{"formula": "CsAuSe2", "sg": "P4/mbm", "case": "at 2 GPa", "xc": "AK13", "mean electron mass [electron masses]": 0.79}
{"formula": "CoNi2Ag3Al6", "sg": "Pm", "xc": "r2SCAN+rVV10", "density of states within about 0.4 eV of the Fermi level [states/eV per atom]": 0.265, "spin polarisation near the Fermi level [%]": -7.13, "largest spin moment on one atom [μB]": 0.857}
{"formula": "Mn8Ru3Pd", "sg": "P4/mmm", "xc": "PBEsol", "remark": "doubtful", "energy of formation [eV per atom]": 0.13}
{"formula": "KH", "sg": "Fm-3m", "xc": "PBEsol", "shear modulus (Hill average) [GPa]": 11.17, "Young's modulus (Hill average) [GPa]": 26.79, "elastic constant C11 [GPa]": 32.20, "elastic constant C12 [GPa]": 6.18, "elastic constant C44 [GPa]": 10.08}
{"formula": "MoCo4Al5", "sg": "P4/mmm", "xc": "LDA", "density of states within about 0.2 eV of the Fermi level [states/eV per atom]": 0.660}
{"formula": "alpha-caesium lead triiodide", "sg": "Pm-3m", "xc": "HSE06@PBE", "computed smallest direct gap [eV]": 1.776}
{"formula": "ZnGaSbS", "sg": "R3m", "xc": "HLE16", "computed band gap [eV]": 0.86}
{"formula": "GeHfO3", "sg": "Pm-3m", "case": "at 6 GPa", "xc": "BLYP", "remark": "doubtful", "hole mass (harmonic mean over directions) [m_e]": 1.642}
{"formula": "Rb2Au2HfTe4", "sg": "C2/m", "xc": "PBEsol", "volume [Å³ per atom]": 30.2}
{"formula": "HfSn3O8", "sg": "P2", "case": "at 12 GPa", "xc": "r²SCAN", "mean electron mass [electron masses]": 0.32}
{"formula": "Al5Sb3Se3", "sg": "Pmm2", "case": "+2.4% uniaxial strain along [010]", "xc": "r²SCAN", "computed band gap [eV]": 1.15}
{"formula": "HfIn2F8", "sg": "C2/m", "xc": "PBEsol", "mean electron mass [electron masses]": 0.91}
{"formula": "Sc2S2Se", "sg": "R-3m", "xc": "r2SCAN+D3(BJ)", "energy of formation [eV per atom]": -2.11}
{"formula": "TiNbCo6", "sg": "Fm-3m", "xc": "RPA@r2SCAN", "energy of formation [eV per atom]": -0.11}
{"formula": "TlLiHgTe2", "sg": "I-4m2", "xc": "MS0", "hole mass (harmonic mean over directions) [m_e]": 0.307}
{"formula": "TaCo", "sg": "Pm-3m", "case": "-1% biaxial strain in the (001) plane", "xc": "PBEsol", "remark": "not the ground state", "energy relative to the unstrained cell [meV/atom]": 0.539}
{"formula": "Pb2NbSnO6", "sg": "P4/mmm", "xc": "r²SCAN", "reflectance at 589 nm [%]": 9.836, "refractive index at 589 nm": 1.876, "extinction coefficient at 589 nm": 0.226, "refractive index at 193 nm": 2.430, "extinction coefficient at 193 nm": 1.595}
{"formula": "Y2CoNi4Si3", "sg": "P-4m2", "case": "at 6 GPa", "xc": "PBEsol", "lattice constant a [Å]": 3.840, "lattice constant c [Å]": 9.392, "density [g/cm³]": 6.665, "mean distance to the nearest neighbour [Å]": 2.396, "shortest distance from Si to its first shell of neighbours [Å]": 2.250, "longest distance from Si to its first shell of neighbours [Å]": 2.280}
{"formula": "ordered Ti3Co2Si1.5Ge1.5", "sg": "Amm2", "xc": "SevenNet-0 (machine-learned potential)", "volume [Å³ per atom]": 14.1}
{"formula": "Ag2CdSiSe2Te2", "sg": "Fmm2", "case": "+1% biaxial strain in the (001) plane", "xc": "r²SCAN", "volume [Å³ per atom]": 28.7}
{"formula": "gadolinium sulfofluoride", "sg": "P4/nmm", "xc": "HSE06+SOC", "net moment [μB per atom]": 2.32}
{"formula": "Hf3In2", "sg": "R-3m", "xc": "r²SCAN", "volume [Å³ per atom]": 21.6}
{"formula": "La2CuO4", "sg": "Cmce", "xc": "LDA", "remark": "doubtful: it includes the strain energy of another functional's geometry", "energy of formation [eV per atom]": -2.83}
{"formula": "Ge3Sn3Si2", "sg": "Cm", "case": "+1% biaxial strain in the (001) plane", "xc": "r²SCAN", "computed smallest direct gap [eV]": 0.339}